Computed values

Q: What does r2SCAN-D4//ωB97X-D3(BJ) give for the electron-attachment-induced cleavage of vapor-phase HfCl3(NSi2H6) into neutral HfCl2(NSi2H6) and the atomic chlorine anion (remark: not checked against measurements)?
A: The thermochemical threshold energy at 0 K is 1.71 eV.

Task: estimate the PBE0-D3(BJ)//ωB97X-D3(BJ) result for the gas-phase dissociative electron attachment e⁻ + Co(allyl)(CO)2 → Co(CO)2 + allyl⁻ (remark: not checked against measurements).
Answer: thermochemical threshold energy at 0 K 2.04 eV

Task: estimate the CCSD(T)//ωB97X-D3(BJ) result for the gas-phase dissociative ionization e⁻ + AlMe3(CO) → AlMe2(CO)⁺ + CH3 + 2 e⁻ (remark: not checked against measurements).
Answer: thermochemical threshold energy at 0 K 9.28 eV

Task: estimate the B2GP-PLYP-D3(BJ)//ωB97X-D3(BJ) result for the gas-phase dissociative ionization e⁻ + WMe6 → WMe5⁺ + CH3 + 2 e⁻ (remark: not checked against measurements).
Answer: thermochemical threshold energy at 0 K 8.01 eV

Task: estimate the B2GP-PLYP-D3(BJ)//ωB97X-D3(BJ) result for the gas-phase dissociative ionization e⁻ + CH2=CMeCOOMe → CH3C(CH2)C(O)OCH2⁺ + H + 2 e⁻ (parent molecule: methyl methacrylate) (remark: this method's mean absolute error is over its lab check's limit).
Answer: thermochemical threshold energy at 0 K 11.09 eV

Q: What does r2SCAN-D4//ωB97X-D3(BJ) give for the gas-phase dissociative ionization e⁻ + PhNMe2 → C8H10N⁺ (SMILES [CH2]N(C)c1ccccc1) + H + 2 e⁻ (parent molecule: N,N-dimethylaniline)?
A: The thermochemical threshold energy at 0 K is 9.41 eV.

Q: What does CCSD(T)//ωB97X-D3(BJ) give for the gas-phase ion-pair dissociation e⁻ + SnF(NH2) → Sn(NH2)⁺ + F⁻ + e⁻ (remark: not checked against measurements)?
A: The thermochemical threshold energy at 0 K is 8.52 eV.

Task: estimate the r2SCAN-D4//ωB97X-D3(BJ) result for the reaction C2HF(g) + e⁻ → CF(g) + CH⁺(g) + 2e⁻ (parent molecule: fluoroacetylene).
Answer: thermochemical threshold energy at 0 K 18.53 eV